First-principles data

| Compound | Symmetry | Case | Functional | Remark | Isotropic hyperfine parameter a for zirconium-91 [MHz] |
|---|---|---|---|---|---|
| monoclinic zirconia | P2₁/c, no. 14 | complex formed by an oxygen vacancy and chlorine replacing oxygen, charge -2, spin 1/2, on the O site with 4 Zr at a mean 2.21 Å and the O site with 3 Zr at a mean 2.09 Å, about C1 symmetry, nucleus: Zr with 7 O at 2.05 to 2.40 Å, 5.65 Å from the atom with the most spin | HSE | hardly checked against measurements for such a metal; much of the isotropic part may be the PAW potential's error; the isotropic part is numerically unsure by about 3 MHz; the orbital term is left out, and may be large; the isotropic part lacks core polarization | -13.2 |